DFT results

[r2SCAN+rVV10] CaLa₂In₃ (space group #164): volume = 29.7 Å³/atom
[r2SCAN+rVV10] NbTeSe (space group R3m): volume = 24.8 Å³/atom
[r2SCAN+rVV10] In₂SnS (space group #122): volume = 30.6 Å³/atom
[r2SCAN+U] CaMg₂₄Zn₃Ni₄O₃₂ (space group #139): volume = 9.5 Å³/atom
[r²SCAN] Zr₅₄Cu (space group #164), no spin: volume = 23.4 Å³/atom
[HSE06+D3] ordered Mg₀.₅Cd₀.₅Te₀.₅Se₀.₅ (space group #160): volume = 29.3 Å³/atom
[HSE06+D3] Cd2SeS (space group I-42d): volume = 26.0 Å³/atom
[r²SCAN] lanthanum sulfobromide (space group #61): volume = 29.8 Å³/atom
[r2SCANh] Ti15RuS32 (space group R-3m): volume = 19.4 Å³/atom
[r²SCAN] Sr₃Ag₃In₈ (space group #71): volume = 25.9 Å³/atom
[r²SCAN] Fe₅Ir₄ (space group #166): volume = 13.2 Å³/atom
[r²SCAN] ZnGaAlS4 (space group I-4): volume = 20.9 Å³/atom
[r²SCAN] IrCu₄₈Sn₁₅ (space group #42): volume = 13.9 Å³/atom
[r2SCAN+rVV10] YCCl (space group C2/m): volume = 19.7 Å³/atom
[optB86b-vdW] Ba₂PtGa (space group #160): volume = 36.6 Å³/atom
[r²SCAN] PtGe₂Si₂₁O₄₈ (space group #5), no spin: volume = 12.8 Å³/atom
[r²SCAN] Mn₁₁Ge₈ (space group #62): volume = 14.1 Å³/atom
[r2SCAN+rVV10] ordered Ba₀.₅Ca₀.₅Cl₂ (space group #13): volume = 29.8 Å³/atom
[r²SCAN] HfIn (space group #123): volume = 21.3 Å³/atom
[r2SCAN+rVV10] Cu₂ZnSiSe₂S₂ (space group #1): volume = 19.2 Å³/atom
[r²SCAN] Ta₁₁PtSi₂₄ (space group #5): volume = 14.3 Å³/atom
[r2SCAN+rVV10] ThCr₂Ge₂C (space group #123): volume = 15.2 Å³/atom
[r²SCAN] CaGaAlSe₄ (space group #125): volume = 25.3 Å³/atom
[r2SCAN+rVV10] La₁₆TiCu₁₅Sb₃₂ (space group #121): volume = 24.9 Å³/atom